First-principles data

compound, symmetry, functional, remark, heat of formation [eV per atom], observed
tetragonal GaAl₃N₂As₂, P4̄m2, PET-OMat-S (machine-learned potential), -, -0.44, -
CaNi2P2, I4/mmm, MS2, doubtful: it includes the strain energy of another functional's geometry, -0.76, -
tetragonal V₃HfCN₃, P4mm, SevenNet-0 (machine-learned potential), -, -1.04, -
rhombohedral CdCSe₃, R3̄c, DFT (r2SCAN), doubtful: it includes the strain energy of another functional's geometry, 0.15, -
rhombohedral InBNSb, R3m, PBE+D3(BJ), -, 0.10, -
trigonal GaAl₂PSb₂, P3m1, DFT (LDA), -, -0.26, -
LaYSn6, Fm-3m, DFT (LDA), -, -0.57, -
tetragonal thallium indium diselenide, -, DFT (r2SCAN), -, -0.67, -
SrPbW2O8, I-4, DFT (LDA), -, -2.60, -
tetragonal HfSnS₄, I4̄, AM05, -, -0.73, -
tetragonal GaAl₂AsSb₂, I4̄m2, TPSS, doubtful: it includes the strain energy of another functional's geometry, -0.22, -
tetragonal TiWRuAg, P4mm, r2SCAN+SOC, -, 0.04, -
half-Heusler LiCdAs, F-43m, r2SCAN+rVV10, -, -0.57, -
tetragonal AgAu₂, I4/mcm, SevenNet-0 (machine-learned potential), -, 0.13, -
cubic Mg₃InC, Pm3̄m, PET-OMat-S (machine-learned potential), -, 0.12, -
tetragonal PdAuSn, I4/mmm, DFT-PBE, -, -0.30, -
MgGeN2, R-3m, DFT-PBEsol, -, -0.51, -
rocksalt silver bromide, -, DFT (r2SCAN), -, -0.54, formation enthalpy = -24 kcal/mol (298 K)
hexagonal NbZrN₂, P6̄m2, PET-MAD-S 1.6 (machine-learned potential), -, -1.66, -
trigonal Mg₃Lu₂Sc, P3̄m1, DFT-PBEsol, -, -0.02, -
WGeSi, Fdd2, revPBE, doubtful: it includes the strain energy of another functional's geometry, 0.06, -
trigonal ScAlNAs, P3m1, MACE-MPA-0 (machine-learned potential), -, -1.04, -
tetragonal Nb₄CN₂, I4/mmm, DFT (LDA), -, -1.25, -
tetragonal HfTaNb₂C₄, P4/mmm, DFT (r2SCAN), -, -0.82, -
zinc-blende BP, F-43m, PBE+D3, -, -0.46, "formation enthalpy = -115.5 kJ/mol (cubic, 298 K)"
MgZnO2, R3m, DFT (r2SCAN), -, -2.28, -
In2AlP2Sb, I-4m2, PET-MAD-S 1.6 (machine-learned potential), -, -0.37, -
rhombohedral MgCdSe₂, R3̄m, DFT-PBE, doubtful: it includes the strain energy of another functional's geometry, -0.83, -
cubic TaCu₂Ga, Fm3̄m, DFT (LDA), -, 0.07, -
hexagonal Au₂BiSn, P6̄m2, DFT-PBE, -, -0.10, -
trigonal Sb₂Al₂P₃As, P3m1, DFT-PBEsol, -, -0.01, -
rhombohedral HgZnSTe, R3m, DFT-PBEsol, -, -0.33, -